Computed values

At the ωB97M-V//r2SCAN+rVV10 level, propane adsorbed on α-cristobalite SiO2(101) with 4.9 single silanols per nm² (molecularly adsorbed at 0.61 per nm²) (remark: the same calculation in r2SCAN+rVV10 missed its lab check) shows an E$_{ads}$ (negative for stable adsorption) of -0.34 eV.
According to RPBE-D3//r2SCAN+rVV10, C$_{2}$H$_{4}$/Si(100)-(2×1)-H (one H bonded to each dimer atom) (molecularly adsorbed at 0.85 per nm²) (remark: not checked against measurements; at best metastable, as a reacted form is lower in r2SCAN+rVV10) has an E$_{ads}$ (negative for stable adsorption) of -0.17 eV.